a-Si3N4 surface bearing 4.3 NH2 groups and 4.3 NH groups per nm², reaction N-H* + PCl3 → N-PCl2* + HCl, at a gas pressure of 10 Pa, in a 1.16 nm² simulation cell; transition-state theory on rev-vdW-DF2//r2SCAN+rVV10 (remark: not checked against measurements; its edge-sharing tetrahedra may be unusually reactive; one patch of a glass that a learned potential made; the adsorbed by-product has given its proton to another atom; the slab has a lower form); EA (Arrhenius) for volatile product desorption at 250 °C 1.09 eV; log10(k_des/s⁻¹) of the gaseous product at 250 °C 5.7
a-SiO2 with an OH site density of 4.1 sites/nm², reaction OH* + PhCOOH → C7H5O2* + H2O (PhCOOH = benzoic acid), at a gas pressure of 10 Pa, in a 1.45 nm² simulation cell; transition-state theory on optB88-vdW//r2SCAN+rVV10 (remark: not checked against measurements; one patch of a glass that a learned potential made; the slab has a lower form; with estimated vibrations); EA (Arrhenius) for volatile product desorption at 250 °C 0.58 eV; log10(k_des/s⁻¹) of the gaseous product at 250 °C 9.8